{"formula": "bixbyite indium(III) oxide", "sg": "Ia-3", "case": "pair made of a N-for-O substitution and a F-for-O substitution, charge +1, spin 1/2, about C1 symmetry, nucleus: In with 1 N at 2.11 Å, 4 O at 2.16 to 2.19 Å and 1 F at 2.28 Å, 2.11 Å from the atom with the most spin", "xc": "HSE", "remark": "the isotropic part lacks core polarization", "isotropic ¹¹⁵In hyperfine coupling a [MHz]": -229, "axial ¹¹⁵In hyperfine coupling b (A∥ = a + 2b) [MHz]": -3.48}
{"formula": "InGaZnO4", "sg": "P2/m", "case": "Fe on Ga's site, Ga and Zn ordered in rows, charge 0, spin 5/2, about Cs symmetry, nucleus: In with 6 O at 2.15 to 2.21 Å, 3.62 Å from the atom with the most spin, mean of 2 alike", "xc": "r2SCAN on HSE06 geometries", "remark": "the isotropic part lacks core polarization", "isotropic ¹¹⁵In hyperfine coupling a [MHz]": 4.32, "axial ¹¹⁵In hyperfine coupling b (A∥ = a + 2b) [MHz]": 0.71}